Computed values

[WC] hexagonal TaWB4 [P-6m2]: density of states N(E) averaged over approximately E_F ± 0.4 eV = 0.229 states/eV per atom
[LAK] hexagonal HfCd2 [P63/mmc]: density of states N(E) averaged over approximately E_F ± 0.4 eV = 0.847 states/eV per atom